DFT results

Li<sub>2</sub>GeSe<sub>3</sub> [Cmc2<sub>1</sub>, No. 36] was studied in HSE06 with spin-orbit coupling, where its overall weight of one spin axis in the VB-edge spin texture with the HSE06 hybrid functional equals 99 % and its valley splitting at the valence band maximum (HSE06) equals 0.000 meV.